According to r2SCAN+rVV10, one Al atom on a free-standing 1H-WSe2 sheet with a WSe3 vacancy complex cut from the top side, three Se neighbours of the missing W being absent (at the first-order saddle point of the penetration path) has a shortest Al–Se interatomic distance of 2.68 Å.
According to HSE06, a P-on-Bi substitution (P_Bi) in paraguanajuatite (bismuth selenide) (using elemental reference phases for the atomic chemical potentials) (remark: not checked against measurements) has a defect formation energy with EF halfway between the VBM and CBM of 1.14 eV, a thermodynamically stable charge state at EF = E_VBM + Eg/2 of 0.00 e, an E_f(q = +2, EF = E_VBM) of 0.97 eV and an E_f(q = 0, EF = E_VBM) of 1.14 eV.